crystal & space group & system & method & energy of formation [eV] \\
\hline
SnGe5N8 & Pm & neutral Ge vacancy (site 1 of 5), 28-atom cell, from the pure elements & GGA-PBEsol & 9.2 \\